Q: What does PBEsol give for the band of the Si-O stretch of OH bonded to Si (3 modes per cell) at the reacting site before the step O-H* + O-Hf(OH)3* → (O)2Hf(OH)2* + H2O (earlier: HfCl4 binds at O-H and loses Cl as HCl, then H2O replaces the grafted group's Cl with OH, releasing HCl (three times)) on OH-terminated amorphous SiO₂ (4.1 OH nm⁻²) (1.5 nm² supercell) (remark: one small patch, and a learned potential made the glass)?
A: The d_avg of the bonds involved in the stretching mode is 1.615 Å.